* ZrO2 + 12.5 at.% Ce (cation basis), orthorhombic Pbca, antipolar, epitaxially strained to the (111) plane of the polar phase at +2% biaxial strain, in its own lowest-energy orientation, single Zr28Ce4O64 SQS: DFT (r2SCAN) (remark: not checked against measurements) energy referenced to the polar Pca21 film 12.1 meV per formula unit
* Sc-doped tetragonal (P42/nmc) ZrO2 with Sc on 12.5% of cation sites and compensating vacancies on 3.12% of O sites, epitaxially strained to the (001) plane of the polar phase at +2% biaxial strain, in its own lowest-energy orientation, single Zr28Sc4O62 SQS: HSE06 on r2SCAN+rVV10 geometries (remark: the same calculation in r2SCAN+rVV10 missed its lab check; the polar phase is strongly distorted; the tetragonal cell is distorted, and is tetragonal only on average) energy referenced to the polar Pca21 film -48.8 meV per formula unit
* polar orthorhombic (Pca21) HfO2 with Be on 3.12% of the cation sites and compensating vacancies on 1.56% of the O sites, clamped to the polar phase's (111) plane at 0% biaxial strain, in its own lowest orientation, one quasi-random Hf31BeO63 cell: r2SCAN+rVV10 (remark: not checked against measurements) energy referenced to the polar Pca21 film 0.0 meV per formula unit
* antipolar orthorhombic (Pbca) HfO2 with Y on 6.25% of the cation sites and compensating vacancies on 1.56% of the O sites, clamped to the polar phase's (001) plane at -1% biaxial strain, in its own lowest orientation, one quasi-random Hf30Y2O63 cell: r2SCAN+rVV10 (remark: not checked against measurements) energy referenced to the polar Pca21 film -18.5 meV per formula unit
* o-Hf0.5Zr0.5O2 (Pca2₁, polar), epitaxially strained to the (101) plane of the polar phase at -2% biaxial strain, in its own lowest-energy orientation, single Hf16Zr16O64 SQS: DFT (LDA) (remark: not checked against measurements) energy referenced to the polar Pca21 film 0.0 meV per formula unit
* Zn-doped monoclinic ZrO2 (P21/c) with Zn on 3.12% of cation sites and charge-compensating vacancies on 1.56% of O sites, epitaxially strained to the (001) plane of the polar phase at 0% biaxial strain, in its own lowest-energy orientation, single Zr31ZnO63 SQS: r2SCAN+rVV10 (remark: not checked against measurements) energy referenced to the polar Pca21 film -29.8 meV per formula unit
* polar orthorhombic (Pca21) HfO2 with N on 3.12% of the anion sites and compensating vacancies on 1.56% of the O sites, epitaxially matched to polar-phase (111) at 0% in-plane biaxial strain, oriented to minimize its own energy, Hf32O61N2 cell: r2SCAN+rVV10 (remark: not checked against measurements) energy referenced to the polar Pca21 film 0.0 meV per formula unit
* antipolar orthorhombic (Pbca) ZrO2 with La on 6.25% of the cation sites and compensating vacancies on 1.56% of the O sites, clamped to the polar phase's (001) plane at +1% biaxial strain, in its own lowest orientation, one quasi-random Zr30La2O63 cell: DFT (r2SCAN) (remark: not checked against measurements) energy referenced to the polar Pca21 film -4.2 meV per formula unit
* ZrO2:Al,Ta (6.25 and 6.25 cat%, respectively) in the monoclinic P21/c phase, epitaxially strained to the (001) plane of the polar phase at -2% biaxial strain, in its own lowest-energy orientation, single Zr28Al2Ta2O64 SQS: DFT-PBEsol (remark: not checked against measurements) energy referenced to the polar Pca21 film -45.8 meV per formula unit
* Er-doped tetragonal (P42/nmc) Hf0.5Zr0.5O2 with Er on 6.25% of cation sites and compensating vacancies on 1.56% of O sites, epitaxially strained to the (001) plane of the polar phase at 0% biaxial strain, in its own lowest-energy orientation, single Hf15Zr15Er2O63 SQS: HSE06 on r2SCAN+rVV10 geometries (remark: the same calculation in r2SCAN+rVV10 missed its lab check; the tetragonal cell is distorted, and is tetragonal only on average) energy referenced to the polar Pca21 film 28.8 meV per formula unit
* HfO2 (polar orthorhombic Pca2₁) doped with Sc on 6.25% of the cation sublattice and charge-balanced by vacancies on 1.56% of O sites, epitaxially strained to the (111) plane of the polar phase at -1% biaxial strain, in its own lowest-energy orientation, single Hf30Sc2O63 SQS: DFT (r2SCAN) (remark: not checked against measurements) energy referenced to the polar Pca21 film -0.7 meV per formula unit
* tetragonal HfO2 in P42/nmc with non-compensating O vacancies at 1.56% of the O sites, epitaxially matched to polar-phase (001) at 0% in-plane biaxial strain, oriented to minimize its own energy, Hf32O63 cell: DFT (LDA) (remark: the same calculation in r2SCAN+rVV10 missed its lab check) energy referenced to the polar Pca21 film 74.7 meV per formula unit
* ZrO2 + 12.5 at.% Ti (cation basis), orthorhombic Pbca, antipolar, epitaxially strained to the (001) plane of the polar phase at +2% biaxial strain, in its own lowest-energy orientation, single Zr28Ti4O64 SQS: DFT (LDA) (remark: not checked against measurements) energy referenced to the polar Pca21 film -11.2 meV per formula unit
* Hf0.5Zr0.5O2 + 12.5 at.% Ti (cation basis), orthorhombic Pbca, antipolar, epitaxially strained to the (111) plane of the polar phase at +2% biaxial strain, in its own lowest-energy orientation, single Hf14Zr14Ti4O64 SQS: DFT (r2SCAN) (remark: not checked against measurements) energy referenced to the polar Pca21 film 25.8 meV per formula unit
* In-doped monoclinic HfO2 (P21/c) with In on 6.25% of cation sites and charge-compensating vacancies on 1.56% of O sites, epitaxially strained to the (111) plane of the polar phase at +2% biaxial strain, in its own lowest-energy orientation, single Hf30In2O63 SQS: DFT (r2SCAN) (remark: not checked against measurements) energy referenced to the polar Pca21 film -15.4 meV per formula unit
* vacancy-compensated Be-doped ZrO2 in the antipolar Pbca structure, 3.12% Be on cation sites, 1.56% V_O on O sites, epitaxially strained to the (111) plane of the polar phase at -2% biaxial strain, in its own lowest-energy orientation, single Zr31BeO63 SQS: DFT (r2SCAN) (remark: not checked against measurements) energy referenced to the polar Pca21 film -23.1 meV per formula unit
* Ca-doped monoclinic ZrO2 (P21/c) with Ca on 6.25% of cation sites and charge-compensating vacancies on 3.12% of O sites, epitaxially strained to the (001) plane of the polar phase at +2% biaxial strain, in its own lowest-energy orientation, single Zr30Ca2O62 SQS: r2SCAN+rVV10 (remark: not checked against measurements; the polar phase is strongly distorted) energy referenced to the polar Pca21 film -50.8 meV per formula unit
* vacancy-compensated Sr-doped Hf0.5Zr0.5O2 in the antipolar Pbca structure, 3.12% Sr on cation sites, 1.56% V_O on O sites, epitaxially strained to the (111) plane of the polar phase at -3% biaxial strain, in its own lowest-energy orientation, single Zr16Hf15SrO63 SQS: r2SCAN+rVV10 (remark: not checked against measurements) energy referenced to the polar Pca21 film -30.6 meV per formula unit
* monoclinic (P21/c) Hf0.5Zr0.5O2 with Zn on 3.12% of the cation sites and compensating vacancies on 1.56% of the O sites, clamped to the polar phase's (111) plane at 0% biaxial strain, in its own lowest orientation, one quasi-random Zr16Hf15ZnO63 cell: r2SCAN+rVV10 (remark: not checked against measurements; the monoclinic phase is strongly distorted) energy referenced to the polar Pca21 film 45.2 meV per formula unit
* Al-doped tetragonal (P42/nmc) HfO2 with Al on 12.5% of cation sites and compensating vacancies on 3.12% of O sites, epitaxially strained to the (001) plane of the polar phase at -2% biaxial strain, in its own lowest-energy orientation, single Hf28Al4O62 SQS: DFT-PBEsol (remark: the same calculation in r2SCAN+rVV10 missed its lab check; a more distorted form of the stress-free polar phase is lower; the tetragonal cell is distorted, and is tetragonal only on average) energy referenced to the polar Pca21 film -53.9 meV per formula unit
* monoclinic (P21/c) ZrO2 with Sn on 6.25% of the cation sites, clamped to the polar phase's (001) plane at +2% biaxial strain, in its own lowest orientation, one quasi-random Zr30Sn2O64 cell: HSE06 on r2SCAN+rVV10 geometries (remark: not checked against measurements) energy referenced to the polar Pca21 film -88.9 meV per formula unit
* tetragonal (P42/nmc) ZrO2 with Nd on 6.25% of the cation sites and compensating vacancies on 1.56% of the O sites, clamped to the polar phase's (001) plane at -2% biaxial strain, in its own lowest orientation, one quasi-random Zr30Nd2O63 cell: DFT (LDA) (remark: the same calculation in r2SCAN+rVV10 missed its lab check) energy referenced to the polar Pca21 film -33.2 meV per formula unit
* HfO2 (polar orthorhombic Pca2₁) doped with Gd on 6.25% of the cation sublattice and charge-balanced by vacancies on 1.56% of O sites, epitaxially strained to the (111) plane of the polar phase at -1% biaxial strain, in its own lowest-energy orientation, single Hf30Gd2O63 SQS: DFT (r2SCAN) (remark: not checked against measurements) energy referenced to the polar Pca21 film 0.0 meV per formula unit
* tetragonal (P42/nmc) ZrO2, clamped to the polar phase's (101) plane at 0% biaxial strain, in its own lowest orientation: r2SCAN+rVV10 (remark: this method missed its lab check) energy referenced to the polar Pca21 film 28.1 meV per formula unit
* La-doped monoclinic ZrO2 (P21/c) with La on 12.5% of cation sites and charge-compensating vacancies on 3.12% of O sites, epitaxially strained to the (001) plane of the polar phase at +2% biaxial strain, in its own lowest-energy orientation, single Zr28La4O62 SQS: r2SCAN+rVV10 (remark: not checked against measurements; the polar phase is strongly distorted) energy referenced to the polar Pca21 film -23.0 meV per formula unit
* La-doped monoclinic HfO2 (P21/c) with La on 6.25% of cation sites and charge-compensating vacancies on 1.56% of O sites, epitaxially strained to the (001) plane of the polar phase at -1% biaxial strain, in its own lowest-energy orientation, single Hf30La2O63 SQS: DFT (LDA) (remark: not checked against measurements) energy referenced to the polar Pca21 film -13.1 meV per formula unit
* Sn-doped Pbcn HfO2 (6.25 cat.% Sn), epitaxially strained to the (001) plane of the polar phase at +2% biaxial strain, in its own lowest-energy orientation, single Hf30Sn2O64 SQS: r2SCAN+rVV10 (remark: not checked against measurements) energy referenced to the polar Pca21 film 105.3 meV per formula unit
* Ba-doped monoclinic Hf0.5Zr0.5O2 (P21/c) with Ba on 6.25% of cation sites and charge-compensating vacancies on 3.12% of O sites, epitaxially strained to the (111) plane of the polar phase at +2% biaxial strain, in its own lowest-energy orientation, single Hf15Zr15Ba2O62 SQS: r2SCAN+rVV10 (remark: not checked against measurements; the polar phase is strongly distorted) energy referenced to the polar Pca21 film -4.3 meV per formula unit
* vacancy-compensated Ba-doped HfO2 in the antipolar Pbca structure, 6.25% Ba on cation sites, 3.12% V_O on O sites, epitaxially strained to the (001) plane of the polar phase at +2% biaxial strain, in its own lowest-energy orientation, single Hf30Ba2O62 SQS: DFT (r2SCAN) (remark: not checked against measurements) energy referenced to the polar Pca21 film -35.7 meV per formula unit
* Al-doped monoclinic Hf0.5Zr0.5O2 (P21/c) with Al on 12.5% of cation sites and charge-compensating vacancies on 3.12% of O sites, epitaxially strained to the (111) plane of the polar phase at 0% biaxial strain, in its own lowest-energy orientation, single Hf14Zr14Al4O62 SQS: DFT-PBEsol (remark: not checked against measurements; the polar phase is strongly distorted; a more distorted form of the stress-free polar phase is lower; the monoclinic phase is strongly distorted) energy referenced to the polar Pca21 film -6.2 meV per formula unit
* monoclinic (P21/c) HfO2 with Ti on 6.25% of the cation sites, clamped to the polar phase's (001) plane at +1% biaxial strain, in its own lowest orientation, one quasi-random Hf30Ti2O64 cell: r2SCAN+rVV10 (remark: not checked against measurements) energy referenced to the polar Pca21 film -43.2 meV per formula unit